DFT results

Task: estimate the DFT (LDA) result for trigonal BaRhAsO6 in P312.
Answer: volume per atom 13.9 Å³ per atom

Q: What does DFT-HSE06 give for cubic MgScPdCu in F-43m?
A: The volume per atom is 16.8 Å³ per atom.

Q: What does DFT-HSE06 give for Pd4S in P-421c (+2% uniaxial strain along [110])?
A: The lowest zone-center optical phonon frequency (negative if imaginary) is 13.52 cm^-1.

Q: What does BEEF-vdW give for rhombohedral MgIn2TiO6 in R3?
A: The E_f is -2.27 eV/atom.

Task: estimate the PET-OMAD-S (machine-learned potential) result for Ge7S5Se2 in R-3m.
Answer: E_f -0.27 eV/atom

Task: estimate the r2SCAN+rVV10 result for Sn2Pt2S6TeSe in Cm.
Answer: hole effective mass (harmonic mean over directions) 0.755 m₀ and mixing enthalpy with respect to Pm SnPtS3Se and Pm SnPtS3Te 1.345 meV per atom

Task: estimate the DFT-HSE06 result for tetragonal Cs2MoCl5 in P4/mmm (remark: not the ground state).
Answer: calculated Eg 1.97 eV

Q: What does GAM give for WC-type zirconium monotelluride?
A: The electronic DOS in a window of about ±0.2 eV centered on the Fermi energy is 0.148 states/eV per atom.